Simulation summary

crystal, space group, measured, functional, result
Bi2MgTe4, R-3m, -, rev-vdW-DF2, density 6.94 g/cm³; energy above competing phases 6 meV/atom
LaZnSn, P63mc, -, DFT-r2SCAN, density 6.77 g/cm³; energy above competing phases 45 meV/atom; cohesive energy 3.61 eV/atom; states at Fermi level 0.66 per eV per atom
monoclinic BiNa₂Sb, "P2₁/c, monoclinic", -, r2SCAN+rVV10, density 5.18 g/cm³; energy above competing phases 20 meV/atom; cohesive energy 2.29 eV/atom
monoclinic Os₃WTi₂Si₃, "Cm, monoclinic", -, DFT-PBE, density 12.02 g/cm³; cohesive energy 6.98 eV/atom; states at Fermi level 0.67 per eV per atom
rhombohedral Y₄AsP₃, "R-3m, rhombohedral", -, r2SCANh, density 4.66 g/cm³
Sc2ZrAs2Se2, R-3m, -, r2SCAN+rVV10, density 5.08 g/cm³; energy above competing phases 88 meV/atom; cohesive energy 5.27 eV/atom; states at Fermi level 0.17 per eV per atom
monoclinic Fe₂K₂O₃Se, "C2, monoclinic", -, DFT-r2SCAN, density 3.37 g/cm³; cohesive energy 4.32 eV/atom
CaBiO2Br, P21/m, -, r2SCAN+rVV10, density 5.80 g/cm³; energy above competing phases 5 meV/atom; cohesive energy 4.55 eV/atom
rhombohedral SrRbI₃, "R3c, rhombohedral", -, vdW-DF3-opt2, density 3.83 g/cm³; energy above competing phases 47 meV/atom
cubic NiCsF₃, "Pm-3m, cubic", -, r2SCAN+U, density 5.61 g/cm³; energy above competing phases 55 meV/atom
rhombohedral VCr₂LuS₆, "R-3, rhombohedral", -, r2SCAN+rVV10, density 4.57 g/cm³; energy above competing phases 28 meV/atom; cohesive energy 4.94 eV/atom
hexagonal Os₃USi₂, "P6/mmm, hexagonal", -, DFT-r2SCAN, density 14.77 g/cm³; energy above competing phases 196 meV/atom; cohesive energy 6.90 eV/atom; states at Fermi level 0.75 per eV per atom
monoclinic Ca₂CN₂Te, "C2/m, monoclinic", -, DFT-r2SCAN, density 3.34 g/cm³; energy above competing phases 42 meV/atom; cohesive energy 5.22 eV/atom
orthorhombic Ru₂Co₂YB₄, "Pmmn, orthorhombic", -, DFT-r2SCAN, density 7.84 g/cm³; energy above competing phases 42 meV/atom; cohesive energy 6.10 eV/atom; states at Fermi level 0.30 per eV per atom
monoclinic SnFeNiS₄, "P2/m, monoclinic", -, DFT-r2SCAN, density 4.73 g/cm³; energy above competing phases 77 meV/atom; cohesive energy 3.92 eV/atom
orthorhombic KCuCO₃F, "Pmc2₁, orthorhombic", -, DFT-r2SCAN, density 3.35 g/cm³; energy above competing phases -18 meV/atom; cohesive energy 4.82 eV/atom
rhombohedral Mo₃In₂O₁₂, "R3, rhombohedral", -, DFT-PBE, density 3.28 g/cm³; energy above competing phases -34 meV/atom; cohesive energy 5.46 eV/atom
Mn2SbO6, P42/mnm, -, DFT-r2SCAN, density 5.81 g/cm³; cohesive energy 4.75 eV/atom; states at Fermi level 0.12 per eV per atom
hexagonal Mo₂TaN₃, "P-6m2, hexagonal", -, DFT-PBE, density 11.06 g/cm³; energy above competing phases 31 meV/atom; cohesive energy 6.72 eV/atom; states at Fermi level 0.36 per eV per atom
orthorhombic CrNiCdO₄, "Imma, orthorhombic", -, DFT-r2SCAN, density 6.09 g/cm³; energy above competing phases 24 meV/atom; cohesive energy 4.57 eV/atom; states at Fermi level 0.41 per eV per atom
TlPt2Se3, R-3m, -, r2SCAN+rVV10, density 9.68 g/cm³; energy above competing phases 11 meV/atom; cohesive energy 4.27 eV/atom
α-VNaO₃, -, "density 2.91 g/cm³ (α, monoclinic, single crystal, directly measured)", DFT-r2SCAN, density 2.93 g/cm³; energy above competing phases -45 meV/atom; cohesive energy 5.36 eV/atom
BaAs2, C2/c, -, r2SCAN+rVV10, density 5.11 g/cm³; energy above competing phases 43 meV/atom; cohesive energy 3.73 eV/atom
MnWO4, P2/c, density 7 g/cm³ (huebnerite), DFT-r2SCAN, density 7.33 g/cm³; energy above competing phases -90 meV/atom; cohesive energy 6.06 eV/atom